With r2SCAN+rVV10, we obtain for RbLiPbF6 (rubidium lithium lead fluoride) in No. 163 a magnetic moment of 0.0 μB/atom.